HSE06 hybrid DFT run on regular Si–N bond near the Si3N4/Al0.25Ga0.75N interface on the polar faces, 1.1 Å into the amorphous Si3N4 from interface 2, the N face, (000-1), of Al0.25Ga0.75N against Si3N4, total charge 0, reaction: Si-N + HF → Si-F + H-N (remark: one path at one site in one model; the bonds that change differ from those named; may include a change elsewhere in the stack; not checked against measurements) finished: activation energy of the forward reaction = 3.08 eV, ETS − EFS = 3.50 eV, energy of the final state relative to the initial state = -0.42 eV